Calculated properties

[r2SCAN] fcc Rh(111) / 4 atomic planes of fcc Al(111) / fcc Rh(111) junction, bottom electrode first and aligned with the top one, up to 3.2% strain, close-packed rows parallel (remark: an idealized interface): interfacial separation between Al and the underlying Rh = 1.96 Å, shortest Rh–Al distance across the interface between the lower Rh and the Al layer = 2.51 Å
[r2SCAN] bcc–hcp heterophase boundary joining Nb(110) to Ru(0001), sequence from the lowest layer up, 9:11 near-coincidence of surface cells, strains within 0.1%, 5° rotation between one crystal's close-packed rows and the next's (remark: an idealized interface): vertical distance between the facing atomic planes of Nb below and Ru above = 2.30 Å, shortest distance from Nb atoms in the lower slab to Ru atoms in the upper slab = 2.54 Å
[r2SCAN] the Al-terminated θ-CuAl2(110) / 7 atomic planes of N-terminated rock-salt TaN(111) / Al-terminated θ-CuAl2(110) junction, listed from the bottom up, matched at 3:7:3 surface cells, strained by up to 2.1%, each crystal's close-packed rows turned from the last one's by 17° then 17° (remark: an idealized interface): vertical distance between the facing atomic planes of TaN and the CuAl₂ above it = 1.61 Å, min. N-Al interatomic distance, TaN/CuAl₂ (top interface) = 1.91 Å, min. N-Cu interatomic distance, TaN/CuAl₂ (top interface) = 2.11 Å, min. Ta-Al interatomic distance, TaN/CuAl₂ (top interface) = 2.96 Å, min. Ta-Cu interatomic distance, TaN/CuAl₂ (top interface) = 3.11 Å
[r2SCAN] bcc W(110) / Ir2Si-terminated MnP-type IrSi(101) junction, bottom-to-top order, commensurate at 15:4 surface unit cells, ≤2.4% strain, close-packed directions aligned (remark: an idealized interface; a lower structure may exist): interlayer distance, lower W to upper IrSi = 2.32 Å, nearest-neighbour W–Si distance from the lower W to the upper IrSi = 2.55 Å, nearest-neighbour W–Ir distance from the lower W to the upper IrSi = 2.53 Å
[r2SCAN] the Al-terminated θ-CuAl2(110) / 2 atomic planes of rock-salt TiN(001) / Al-terminated θ-CuAl2(110) junction, listed from the bottom up, matched at 5:12:5 surface cells, strained by up to 2.8%, each crystal's close-packed rows turned from the last one's by 16° then 16° (remark: an idealized interface): vertical distance between the facing atomic planes of TiN and the CuAl₂ above it = 2.19 Å, min. N-Al interatomic distance, TiN/CuAl₂ (top interface) = 1.86 Å, min. N-Cu interatomic distance, TiN/CuAl₂ (top interface) = 1.98 Å, min. Ti-Al interatomic distance, TiN/CuAl₂ (top interface) = 2.73 Å, min. Ti-Cu interatomic distance, TiN/CuAl₂ (top interface) = 2.70 Å
[r2SCAN] the fcc Cu(111) / 4 atomic planes of hcp Ti(0001) / fcc Cu(111) junction, listed from the bottom up, matched at 4:3:4 surface cells, strained by up to 0.4%, each crystal's close-packed rows turned from the last one's by 30° then 30°, the two leads twinned (remark: an idealized interface): interfacial separation between Ti and the underlying Cu = 2.27 Å, shortest Cu–Ti distance across the interface between the lower Cu and the Ti layer = 2.49 Å
[r2SCAN+rVV10] fcc Rh(111) / one sheet of graphene / fcc Rh(111) junction, listed from the bottom up, matched at 13:16:13 surface cells, strained by up to 0.8%, each crystal's close-packed rows turned from the last one's by 14° then 14°, the two leads aligned, taking the sheet's zigzag rows (remark: an idealized interface; a layer is distorted or partly rebuilt): interlayer spacing (between the graphene and the upper Rh) = 2.45 Å, shortest C-Rh distance (between the graphene and the upper Rh) = 2.08 Å
[r2SCAN] C11b MoSi2(110) / CsCl-type RhAl(110) junction, sequence from the lowest layer up, 8:11 near-coincidence of surface cells, strains within 2.2%, 13° rotation between one crystal's close-packed rows and the next's (remark: an idealized interface): interlayer spacing (between the lower MoSi2 and the upper RhAl) = 2.32 Å, minimum distance between Si in the bottom MoSi₂ layer and Al in the top RhAl layer = 2.55 Å, minimum distance between Si in the bottom MoSi₂ layer and Rh in the top RhAl layer = 2.40 Å, minimum distance between Mo in the bottom MoSi₂ layer and Al in the top RhAl layer = 2.54 Å, minimum distance between Mo in the bottom MoSi₂ layer and Rh in the top RhAl layer = 2.51 Å
[r2SCAN] fcc Al(111) / L12 Al3Sc(111) junction, bottom-to-top order, commensurate at 4:1 surface unit cells, ≤1.2% strain, close-packed directions aligned (remark: an idealized interface): interlayer distance, lower Al to upper Al₃Sc = 2.36 Å, shortest Al-Al distance (between the lower Al and the upper Al3Sc) = 2.84 Å, nearest-neighbour Al–Sc distance from the lower Al to the upper Al₃Sc = 2.95 Å
[r2SCAN] slab of Ta-terminated rocksalt TaN(111) (3 atomic layers) sandwiched between two C11b MoSi₂(110) electrodes, written from the bottom layer up, lattice-matched with 3:7:3 surface cells, strains up to 3.3%, close-packed rows misoriented by 19° at the lower interface and 19° at the upper (remark: an idealized interface): vertical distance between the facing atomic planes of TaN and the MoSi₂ above it = 2.32 Å, min. N-Si interatomic distance, TaN/MoSi₂ (top interface) = 3.68 Å, min. N-Mo interatomic distance, TaN/MoSi₂ (top interface) = 3.73 Å, min. Ta-Si interatomic distance, TaN/MoSi₂ (top interface) = 2.47 Å, min. Ta-Mo interatomic distance, TaN/MoSi₂ (top interface) = 2.66 Å
[r2SCAN] the hcp Ru(0001) / 6 atomic planes of O-terminated rutile RuO2(100) / hcp Ru(0001) junction, listed from the bottom up, matched at 12:5:12 surface cells, strained by up to 3%, close-packed rows parallel (remark: an idealized interface; a layer is distorted or partly rebuilt): interlayer gap between the RuO₂ and the upper Ru = 1.60 Å, nearest-neighbor O-Ru distance (shortest) across the upper RuO₂/Ru interface = 2.03 Å, shortest Ru-Ru distance (between the RuO2 and the upper Ru) = 2.52 Å
[r2SCAN] the N-terminated rock-salt TiN(111) / bcc Mo(110) junction, listed from the bottom up, matched at 9:10 surface cells, strained by up to 0.7%, close-packed rows parallel (remark: an idealized interface): interlayer spacing (between the lower TiN and the upper Mo) = 1.24 Å, closest N–Mo contact between the TiN below and the molybdenum above = 2.07 Å, closest Ti–Mo contact between the TiN below and the molybdenum above = 2.92 Å
[r2SCAN] hcp Ru(0001) – CsCl-type NiAl(110) heterointerface, bottom-to-top order, commensurate at 13:7 surface unit cells, ≤1.1% strain, close-packed directions aligned (remark: an idealized interface): interlayer distance, lower Ru to upper NiAl = 2.19 Å, nearest-neighbour Ru–Al distance from the lower Ru to the upper NiAl = 2.53 Å, nearest-neighbour Ru–Ni distance from the lower Ru to the upper NiAl = 2.55 Å
[r2SCAN] metal/barrier/metal stack of fcc Cu(111), 4 atomic planes of NaCl-structure TiC(001), and fcc Cu(111), stacking sequence from the bottom, 5:3:5 surface-cell match, coherency strain at most 1.8%, relative azimuthal rotation of close-packed rows between neighbours 14° then 14°, untwinned leads of identical orientation (remark: an idealized interface): lower Cu/TiC interfacial interlayer spacing = 1.96 Å, closest Cu-C approach between the lower Cu and the TiC = 1.93 Å, closest Cu-Ti approach between the lower Cu and the TiC = 2.75 Å
[r2SCAN] hcp Ru(0001) / 2 atomic planes of bcc Mo(110) / hcp Ru(0001) junction, written from the bottom layer up, lattice-matched with 15:14:15 surface cells, strains up to 1.8%, close-packed rows misoriented by 11° at the lower interface and 11° at the upper (remark: an idealized interface): interfacial separation between Mo and the underlying Ru = 2.28 Å, shortest Ru–Mo distance across the interface between the lower Ru and the Mo layer = 2.45 Å
[r2SCAN] Ru/TaN/Ru junction in which hcp Ru(0001) electrodes sandwich 7 atomic planes of rock-salt TaN(111) with N termination, written from the bottom layer up, lattice-matched with 4:3:4 surface cells, strains up to 0.3%, close-packed rows misoriented by 30° at the lower interface and 30° at the upper (remark: an idealized interface): interlayer gap between the TaN and the upper Ru = 1.96 Å, nearest-neighbor N-Ru distance (shortest) across the upper TaN/Ru interface = 2.10 Å, nearest-neighbor Ta-Ru distance (shortest) across the upper TaN/Ru interface = 2.88 Å
[r2SCAN] fcc Rh(111) / 4 atomic planes of W2N (fcc metal with ordered N in half of its octahedral holes)(001) / fcc Rh(111) junction, stacking sequence from the bottom, 15:5:15 surface-cell match, coherency strain at most 2%, relative azimuthal rotation of close-packed rows between neighbours 4° then 4°, untwinned leads of identical orientation (remark: an idealized interface; a layer is distorted or partly rebuilt; a lower structure may exist): interlayer gap between the W₂N and the upper Rh = 2.33 Å, nearest-neighbor N-Rh distance (shortest) across the upper W₂N/Rh interface = 2.52 Å, nearest-neighbor W-Rh distance (shortest) across the upper W₂N/Rh interface = 2.36 Å
[r2SCAN] C49 ZrSi2(001) / 7 atomic planes of N-terminated rock-salt TiN(111) / C49 ZrSi2(001) junction, written from the bottom layer up, lattice-matched with 4:15:4 surface cells, strains up to 3.8%, close-packed rows misoriented by 5° at the lower interface and 5° at the upper (remark: an idealized interface; a lower structure may exist): vertical distance between the facing atomic planes of TiN and the ZrSi₂ above it = 1.34 Å, min. N-Si interatomic distance, TiN/ZrSi₂ (top interface) = 1.78 Å, min. N-Zr interatomic distance, TiN/ZrSi₂ (top interface) = 2.15 Å, min. Ti-Si interatomic distance, TiN/ZrSi₂ (top interface) = 2.69 Å, min. Ti-Zr interatomic distance, TiN/ZrSi₂ (top interface) = 3.02 Å
[r2SCAN] fcc Cu(111) / 7 atomic planes of Ta-terminated rock-salt TaN(111) / 4 atomic planes of hcp Ru(0001) / fcc Cu(111) junction, listed from the bottom up, matched at 13:9:12:13 surface cells, strained by up to 1.6%, each crystal's close-packed rows turned from the last one's by 14° then 30° then 16°, the two leads aligned (remark: an idealized interface; a lower structure may exist): interlayer spacing (between the TaN and the Ru) = 2.22 Å, shortest N-Ru distance (between the TaN and the Ru) = 3.68 Å, shortest Ta-Ru distance (between the TaN and the Ru) = 2.44 Å
[r2SCAN] the CsCl-type RuAl(110) / 11 atomic planes of N-terminated rock-salt TiN(111) / CsCl-type RuAl(110) junction, listed from the bottom up, matched at 6:10:6 surface cells, strained by up to 1.6%, each crystal's close-packed rows turned from the last one's by 19° then 19° (remark: an idealized interface): vertical distance between the facing atomic planes of TiN and the RuAl above it = 1.66 Å, min. N-Al interatomic distance, TiN/RuAl (top interface) = 1.90 Å, min. N-Ru interatomic distance, TiN/RuAl (top interface) = 1.92 Å, min. Ti-Al interatomic distance, TiN/RuAl (top interface) = 2.89 Å, min. Ti-Ru interatomic distance, TiN/RuAl (top interface) = 2.65 Å
[r2SCAN] the bcc Mo(110) / Si-terminated fluorite NiSi2(111) junction, listed from the bottom up, matched at 15:8 surface cells, strained by up to 1.7%, each crystal's close-packed rows turned from the last one's by 5° (remark: an idealized interface): interlayer distance, lower Mo to upper NiSi₂ = 2.05 Å, nearest-neighbour Mo–Si distance from the lower Mo to the upper NiSi₂ = 2.40 Å, nearest-neighbour Mo–Ni distance from the lower Mo to the upper NiSi₂ = 2.83 Å
[r2SCAN] the hcp Ru(0001) / D023 Al3Zr(114) junction, listed from the bottom up, matched at 28:3 surface cells, strained by up to 1.1%, each crystal's close-packed rows turned from the last one's by 13° (remark: an idealized interface): interlayer distance, lower Ru to upper Al₃Zr = 2.24 Å, nearest-neighbour Ru–Al distance from the lower Ru to the upper Al₃Zr = 2.42 Å, nearest-neighbour Ru–Zr distance from the lower Ru to the upper Al₃Zr = 2.49 Å
[r2SCAN] L12 Al3Sc(111) / 11 atomic planes of N-terminated rock-salt TiN(111) / L12 Al3Sc(111) junction, bottom/middle/top, coincidence cell of 1:4:1 surface cells, strained by ≤ 2.3%, parallel close-packed rows, top and bottom leads aligned (remark: an idealized interface): vertical distance between the facing atomic planes of TiN and the Al₃Sc above it = 1.14 Å, min. N-Al interatomic distance, TiN/Al₃Sc (top interface) = 1.99 Å, min. N-Sc interatomic distance, TiN/Al₃Sc (top interface) = 2.16 Å, min. Ti-Al interatomic distance, TiN/Al₃Sc (top interface) = 2.95 Å, min. Ti-Sc interatomic distance, TiN/Al₃Sc (top interface) = 3.10 Å
[r2SCAN] CsCl-type NiAl(110) / CsCl-type IrAl(110) junction, bottom-to-top order, ≤2.3% strain, close-packed directions aligned (remark: an idealized interface): interlayer spacing (between the lower NiAl and the upper IrAl) = 2.06 Å, shortest Al-Al distance (between the lower NiAl and the upper IrAl) = 2.94 Å, minimum distance between Al in the bottom NiAl layer and Ir in the top IrAl layer = 2.59 Å, minimum distance between Ni in the bottom NiAl layer and Al in the top IrAl layer = 2.47 Å, minimum distance between Ni in the bottom NiAl layer and Ir in the top IrAl layer = 2.91 Å
[r2SCAN+rVV10] C54 TiSi2(001) / one sheet of h-BN / C54 TiSi2(001) junction, listed from the bottom up, matched at 1:4:1 surface cells, strained by up to 2.8%, each crystal's close-packed rows turned from the last one's by 29° then 29°, with a the shortest axis and c the longest, taking the sheet's zigzag rows (remark: an idealized interface): interlayer spacing (between the h-BN and the upper TiSi2) = 2.98 Å, shortest B-Si distance (between the h-BN and the upper TiSi2) = 3.06 Å, shortest B-Ti distance (between the h-BN and the upper TiSi2) = 3.22 Å, shortest N-Si distance (between the h-BN and the upper TiSi2) = 3.33 Å, shortest N-Ti distance (between the h-BN and the upper TiSi2) = 2.63 Å
[r2SCAN] fcc Au(111) capped by fcc Ir(111), sequence from the lowest layer up, 12:13 near-coincidence of surface cells, strains within 1.5%, 16° rotation between one crystal's close-packed rows and the next's (remark: an idealized interface): vertical distance between the facing atomic planes of Au below and Ir above = 2.42 Å, shortest distance from Au atoms in the lower slab to Ir atoms in the upper slab = 2.86 Å
[r2SCAN] fcc Cu(111) / fluorite PtAl2(110) junction, sequence from the lowest layer up, 14:3 near-coincidence of surface cells, strains within 2.4%, 4° rotation between one crystal's close-packed rows and the next's (remark: an idealized interface): interlayer distance, lower Cu to upper PtAl₂ = 2.17 Å, nearest-neighbour Cu–Al distance from the lower Cu to the upper PtAl₂ = 2.50 Å, nearest-neighbour Cu–Pt distance from the lower Cu to the upper PtAl₂ = 2.56 Å
[r2SCAN] hcp Ru(0001) – FeB-type TiSi(010) heterointerface, sequence from the lowest layer up, 15:3 near-coincidence of surface cells, strains within 1.6%, 8° rotation between one crystal's close-packed rows and the next's (remark: an idealized interface): interlayer distance, lower Ru to upper TiSi = 2.08 Å, nearest-neighbour Ru–Si distance from the lower Ru to the upper TiSi = 2.32 Å, nearest-neighbour Ru–Ti distance from the lower Ru to the upper TiSi = 2.34 Å